Computed values

Within r2SCAN+rVV10, CaGa4O7(20-1) (C2/c) on a BaCl2(001) (Pnma) substrate is found to have a work of separation of 0.664 J/m², a shortest distance across of 2.34 Å and an interface dipole of 1.29 eV.
Within r2SCAN+rVV10, TaRu(110) (P4/mmm) on a Mg(0001) (P6_3/mmc) substrate is found to have a work of separation of 2.81 J/m², a shortest distance across of 2.64 Å and a contact potential of 0.839 eV.
Within r2SCAN+rVV10, Pnma ThS2(011) on Fd-3m Ge(110) is found to have a work of separation of 1.18 J/m², a shortest distance across of 2.37 Å and an interface dipole of -0.155 eV.
Within r2SCAN+rVV10, HfN(100) (Fm-3m) on a Sr3Ti2O7(001) (I4/mmm) substrate (remark: this method failed a lab check: work of separation) is found to have a work of separation of 1.35 J/m².
Within r2SCAN+rVV10, Pt(100) (Fm-3m) on a MnAl(001) (P4/mmm) substrate is found to have a work of separation of 6.61 J/m², a shortest distance across of 2.56 Å and a contact potential of 1.41 eV.
Within r2SCAN+rVV10, ZrO2(001) (P4_2/nmc) on a BaSe(100) (Fm-3m) substrate is found to have a work of separation of 0.634 J/m², a shortest distance across of 2.49 Å and an interface dipole of 0.523 eV.
Within r2SCAN+rVV10, Nb(110) on TiN(001) (rock salt structure) is found to have a work of separation of 2.83 J/m², a work of adhesion (at most twice the metal's surface energy) of 2.83 J/m², a contact angle of 81.8 degrees and a spacing of 2.17 Å.
Within r2SCAN+rVV10, MgB2(10-11) (P6/mmm) on a VB(010) (Cmcm) substrate is found to have a work of separation of 4.36 J/m², a shortest distance across of 1.80 Å and a contact potential of -0.364 eV.
Fm-3m Al(100) on Pm-3m KHgF3(100) was studied in r2SCAN+rVV10 (remark: this method failed a lab check: work of separation), where its work of separation equals 3.36 J/m².
Ti5Si3(0001) (P6_3/mcm) on a Cu(111) (Fm-3m) substrate was studied in r2SCAN+rVV10, where its work of separation equals 3.20 J/m², its shortest distance across equals 2.31 Å and its contact potential equals -0.491 eV.
I-42m Cu2CdSnTe4(001) on Fd-3m MgRh2O4(100) was studied in r2SCAN+rVV10, where its work of separation equals 1.60 J/m², its shortest distance across equals 1.86 Å and its interface dipole equals -0.907 eV.
Within r2SCAN+rVV10, C2/m Ga2O3(100) on I-42d AgGaTe2(103) is found to have a work of separation of 0.365 J/m², a shortest distance across of 1.95 Å and an interface dipole of -0.246 eV.
Within r2SCAN+rVV10, Nb2GaC(0001) (P6_3/mmc) on a NiSi(001) (Pnma) substrate is found to have a work of separation of 4.24 J/m², a shortest distance across of 2.48 Å and a contact potential of 0.173 eV.
HfTe3(001) (P2_1/m) on a Cu(100) (Fm-3m) substrate, fit 3 was studied in r2SCAN+rVV10, where its work of separation equals 1.13 J/m², its shortest distance across equals 2.59 Å and its contact potential equals 0.0572 eV.
Within r2SCAN+rVV10, GdTaO4(010) (P2/c) on a SnSb2Te4(0001) (R-3m) substrate is found to have a work of separation of 0.361 J/m², a shortest distance across of 3.14 Å and an interface dipole of 0.155 eV.
Within r2SCAN+rVV10, Fd-3m LaMg2(111) on Fm-3m LaTe(100) is found to have a work of separation of 1.08 J/m², a shortest distance across of 3.11 Å and a contact potential of 0.385 eV.